We ran HSE06 on monoclinic Sn3WO6 [C2/c] (carriers: holes) and found that its hole mass in HSE06, in the lightest direction is 1.32 mₑ, its hole mass in HSE06, in the heaviest direction is 2.55 mₑ, its assured density-of-states mass of the holes in HSE06 is 3.19 mₑ, its complexity factor of the holes in HSE06 is 2.2, its assured complexity factor of the holes in HSE06 is 2.2 and its least vertical distance from the holes' band to the next, near its edge, in HSE06 is 0.04 eV. When ordered inverse spinel dizinc stannate [P4_122] (carriers: holes) is calculated with HSE06, the hole mass in HSE06, in the lightest direction is 3.61 mₑ, the hole mass in HSE06, in the heaviest direction is 5.19 mₑ, the assured density-of-states mass of the holes in HSE06 is 8.87 mₑ, the complexity factor of the holes in HSE06 is 7.9, the assured complexity factor of the holes in HSE06 is 3.9 and the least vertical distance from the holes' band to the next, near its edge, in HSE06 is 0.00 eV. We ran HSE06 on AgCd2InS4 [Pmn21] (carriers: holes) and found that its hole mass in HSE06, in the lightest direction is 0.89 mₑ, its hole mass in HSE06, in the heaviest direction is 1.60 mₑ, its assured density-of-states mass of the holes in HSE06 is 1.44 mₑ, its complexity factor of the holes in HSE06 is 1.3, its assured complexity factor of the holes in HSE06 is 1.3 and its least vertical distance from the holes' band to the next, near its edge, in HSE06 is 0.01 eV. We ran HSE06 on pre-perovskite PbTiO3 [I4/m] (carriers: holes) and found that its hole mass in HSE06, in the lightest direction is 0.85 mₑ, its hole mass in HSE06, in the heaviest direction is 2.41 mₑ, its assured density-of-states mass of the holes in HSE06 is 1.11 mₑ, its complexity factor of the holes in HSE06 is 1.0, its assured complexity factor of the holes in HSE06 is 1.0 and its least vertical distance from the holes' band to the next, near its edge, in HSE06 is 0.71 eV. We ran HSE06 on defect chalcopyrite cadmium indium telluride [I-4] (carriers: holes) and found that its hole mass in HSE06, in the lightest direction is 0.38 mₑ, its hole mass in HSE06, in the heaviest direction is 0.60 mₑ, its assured density-of-states mass of the holes in HSE06 is 0.37 mₑ, its complexity factor of the holes in HSE06 is 0.8, its assured complexity factor of the holes in HSE06 is 0.8 and its least vertical distance from the holes' band to the next, near its edge, in HSE06 is 0.08 eV. When rhombohedral ZnAlAsS [R3m] (carriers: holes) is calculated with HSE06, the hole mass in HSE06, in the lightest direction is 0.31 mₑ, the hole mass in HSE06, in the heaviest direction is 2.68 mₑ, the assured density-of-states mass of the holes in HSE06 is 0.54 mₑ, the complexity factor of the holes in HSE06 is 1.3, the assured complexity factor of the holes in HSE06 is 1.3 and the least vertical distance from the holes' band to the next, near its edge, in HSE06 is 0.18 eV. When tetragonal AgGaGeSe4 [I-4] (carriers: holes) is calculated with HSE06, the hole mass in HSE06, in the lightest direction is 0.97 mₑ, the hole mass in HSE06, in the heaviest direction is 1.13 mₑ, the assured density-of-states mass of the holes in HSE06 is 1.02 mₑ, the complexity factor of the holes in HSE06 is 1.4, the assured complexity factor of the holes in HSE06 is 1.1 and the least vertical distance from the holes' band to the next, near its edge, in HSE06 is 0.04 eV.